formula	symmetry	case	theory	remark	result
Ag4Zn (110)	C2/m	t_film = 10.2 Å	BLYP	-	electronic DOS in a window of about ±0.2 eV centered on the Fermi energy 0.324 states/eV per atom
Ga-III (110)	I4/mmm	t_film = 14.0 Å	DFT (LDA)	doubtful	electronic DOS in a window of about ±0.2 eV centered on the Fermi energy 0.446 states/eV per atom
B2 GdAl (110)	-	t_film = 5.1 Å	DFT-HSE06	-	electronic DOS in a window of about ±0.2 eV centered on the Fermi energy 0.580 states/eV per atom; spin polarisation of the electronic states near the Fermi level 12.38 %; maximum site-projected spin moment 7.073 μ_B
PuOs2Si2 (100)	I4/mmm	t_film = 6.1 Å	DFT (LDA)	-	electronic DOS in a window of about ±0.2 eV centered on the Fermi energy 2.413 states/eV per atom; spin polarisation of the electronic states near the Fermi level 73.97 %; maximum site-projected spin moment 4.986 μ_B
TaNb11	-	thin film exposing the (001) face, thickness ≈ 15 Å, W substituted for the outermost Nb	rev-vdW-DF2	-	electronic DOS in a window of about ±0.2 eV centered on the Fermi energy 1.453 states/eV per atom
Ti4Fe2As3	Amm2	-	r²SCAN+rVV10	-	electronic DOS in a window of about ±0.2 eV centered on the Fermi energy 0.587 states/eV per atom; spin polarisation of the electronic states near the Fermi level -31.33 %; maximum site-projected spin moment 2.241 μ_B
Mg3Zr4	P63/m	(0001) surface, 5.0 Å film	rev-vdW-DF2	-	electronic DOS in a window of about ±0.2 eV centered on the Fermi energy 1.216 states/eV per atom
FePd2Zn (110)	P4/mmm	t_film = 7.8 Å	HSE12s	-	electronic DOS in a window of about ±0.2 eV centered on the Fermi energy 0.238 states/eV per atom; spin polarisation of the electronic states near the Fermi level -38.01 %; maximum site-projected spin moment 3.615 μ_B
SrRu2Ge2	Fddd	(010) surface, 7.8 Å film	DFT (LDA)	-	electronic DOS in a window of about ±0.2 eV centered on the Fermi energy 0.753 states/eV per atom
SrIrCoSi2	I-4m2	-	DFT-PBEsol	-	electronic DOS in a window of about ±0.2 eV centered on the Fermi energy 0.354 states/eV per atom
YGaGe	P3m1	(11-20) surface, 10.3 Å film	WC	doubtful: the cell's symmetry or starting geometry may have kept it from a lower structure	electronic DOS in a window of about ±0.2 eV centered on the Fermi energy 0.407 states/eV per atom
Rb4NiO4	C2/m	-	DFT-PBEsol	-	electronic DOS in a window of about ±0.2 eV centered on the Fermi energy 0.943 states/eV per atom; spin polarisation of the electronic states near the Fermi level -99.52 %; modulus of rigidity (Hill average) 15.01 GPa; VRH Young's modulus 38.47 GPa; maximum site-projected spin moment 0.900 μ_B; ν_VRH 0.281